Simulation summary

Formula  Case  Functional  Remark  Core-level W 4f7/2 binding energy (from the Fermi level, calibrated to one measured line) [eV]  Core-level W 4f7/2 binding-energy shift (relative to the substrate's own line) [eV]
uncovered (110) face of tungsten  surface W atom (bonded to 10 W, and to Ti of the adsorbate; 0.1 Å below the adsorbate-free surface's top heavy atom; W-W 2.66 to 3.27 Å, W-adsorbate Ti 2.55 Å) beside the adsorbed product of the step Ti(NMe2)4 → Ti(NMe2)3* + NMe2*, coverage 0.88 per nm²  RPBE ΔSCF on r2SCAN+rVV10 geometries  its lab check passed, but had no case like this; the product may have lower forms  30.76  -0.63